DFT results

Compound, Symmetry, System, Theory, Work function [eV], measured
Ni2CuAl(1 0 0) surface, I4/mmm, non-spin-polarized, r2SCAN, 4.69, -
Co24Al5(1 1 0) surface, I-43m, -, r2SCAN, 4.61, -
ScTiN(10-17) surface, R-3m, -, r2SCAN, 3.18, -
RhSn2(1 0 0) surface, I4/mcm, -, r2SCAN, 4.40, -
MgNi2Ga(1 1 0) surface, Fm-3m, non-spin-polarized, r2SCAN, 4.30, -
karelianite (V2O3), -, (0001) face, r²SCAN+rVV10, 3.45, V2O3 (R-3c): work function 4.9 eV (photoemission spectroscopy)
RbMo2O6, Cmmm, (151) surface, r2SCAN, 4.37, -
Co3Ge2(02-21) surface, R-3m, -, r2SCAN, 4.61, -
Fe5Co4Ge(1 0 0) surface, Cmmm, -, r2SCAN, 4.80, -
tetragonal Ni12P5(1 1 0) surface, -, non-spin-polarized, r2SCAN, 4.75, -
CaAu3Cd2(0001) surface, P6_3/mmc, alt. termination, r2SCAN, 4.11, -
C15 ZrZn2, Fd-3m, (100) surface, r2SCAN, 3.64, -
Ti3VO6, R-3, (10-17) surface, r2SCAN, 3.32, -
Pd2HfGa(20-23) surface, P6_3/mmc, -, PBEsol, 4.26, -
Ti2Ir3Al(3 1 0) surface, C2/m, -, r2SCAN, 4.63, -
KCuAu4(1 3 1) surface, Cmmm, -, r2SCAN, 3.90, -